First-principles data

crystal	space group	expt.	method	result
YBiS	P4/nmm	-	r²SCAN+rVV10	colour CIELAB (L*) 71; colour CIELAB (a*) 18; colour CIELAB (b*) 12; colour CIELAB (C*) 21
C17H20ClN	No. 4	-	r²SCAN+rVV10	mean Bader basin volume (C) 10.5 Å³; mean Bader basin volume (H) 6.9 Å³; mean Bader basin volume (N) 10.2 Å³; mean Bader basin volume (Cl) 30.1 Å³
La2Pd4Ge3As	P4mm	-	r²SCAN	plasma frequency 4.68 eV; rms Fermi velocity 6.27 ×10⁵ m/s; resistivity times mean free path 14.5 ×10⁻¹⁶ Ω m²; lowest plasma frequency 4.13 eV; highest plasma frequency 5.61 eV; resistivity times mean free path along best axis 11.0 ×10⁻¹⁶ Ω m²
Ba5Pd2Zn5	No. 12	-	r²SCAN	absorption of a small sphere in water (400 to 700 nm) 34 μm²/μm³; absorption of a small sphere in water (700 to 1350 nm) 6.5 μm²/μm³
FePd4Au3	P4/mmm	-	r²SCAN	electrons per atom (filled shells, Fe 3d) 6.3; band centre from the Fermi level (filled shells, Fe 3d) -3.98 eV; electrons per atom (filled shells, Pd 4d) 9.4; band centre from the Fermi level (filled shells, Pd 4d) -2.44 eV; electrons per atom (filled shells, Au 5d) 9.7; band centre from the Fermi level (filled shells, Au 5d) -4.17 eV
MnCoZn	No. 107	-	r²SCAN	permittivity at 633 nm (ε1) 9.7; permittivity at 633 nm (ε2) 16
CsNpPuCl6	P-31c	-	r²SCAN+U	nearest neighbours (Np–Cl) 2.77 Å; nearest neighbours (Pu–Cl) 2.86 Å; nearest neighbours (Cs–Cl) 3.52 Å
Sr2Cu2Sn	No. 71	-	r²SCAN	width of hyperbolic range 0.00 eV; mean interband ε2 from 800 to 2500 nm 25
PdTeSe	No. 11	-	r²SCAN	states at the Fermi level per eV per atom of its element (Pd 4d) 0.32; states at the Fermi level per eV per atom of its element (Te 5s) 0.037; states at the Fermi level per eV per atom of its element (Te 5p) 0.37; states at the Fermi level per eV per atom of its element (Se 4p) 0.43
CrZn15	No. 187	-	r²SCAN	states at the Fermi level 0.22 per eV per atom
Cu8ZnAl2	P-1	-	r²SCAN	reflectance (450 nm) 49 %; reflectance (550 nm) 54 %; reflectance (633 nm) 89 %; reflectance (650 nm) 90 %
Ba3LaNb3O12	No. 160	Ba3LaNb3O12 (phase not stated): refractive index 2.104 (at 589 nm, least principal value)	r²SCAN shifted to the HSE06 gap	refractive index at long wavelengths 2.18; electronic permittivity 4.77; refractive index at 589 nm 2.25; birefringence at long wavelengths 0.066; birefringence at 589 nm 0.071; Abbe number 26